Sn₂PtS₆ (P3̄1m) by rev-vdW-DF2 -> volume 22.2 Å³/atom